Calculated properties

## amorphous tin zinc oxide (Sn:Zn = 1:2 in atomic ratio) with interstitial hydrogen, 154-atom cell, configuration 2
HISS + transition-state theory with r²SCAN prefactors results
remark: a learned potential made the glass; the activation energy is too high, to judge by measurements on In-Ga-Zn oxides
common logarithm of the defect's diffusion coefficient in cm² s⁻¹, charge state +1, 100 °C: -21.3
common logarithm of the defect's diffusion coefficient in cm² s⁻¹, charge state +1, 200 °C: -16.8
common logarithm of the defect's diffusion coefficient in cm² s⁻¹, charge state +1, 300 °C: -13.8
common logarithm of the defect's diffusion coefficient in cm² s⁻¹, charge state +1, 400 °C: -11.7